Calculated properties

| Crystal | Case | Theory | Remark | Result |
|---|---|---|---|---|
| alpha-quartz SiO2 | carbon substitutional on oxygen adjacent to a carbon substitutional on silicon (C_O–C_Si), charge +1, C1 symmetry, local vibrational mode: the 3rd highest of 3 | PBEsol at r2SCAN's lattice | its lab check passed, but had no case like this; may lie within the host's longitudinal optical band | wave number within the harmonic approximation 1287 1/cm |
| clean Si(001)-(2×1) surface | band of the antisymmetric P-H stretch of PH2 bonded to Ge (one mode per cell) at the reacting site after the step PH3(g) → PH2* + H* (at the two atoms of one dimer (bare Ge and bare Ge)), 2.4 nm² cell | rev-vdW-DF2 | the product may have lower forms | wave number (harmonic) 2271 1/cm |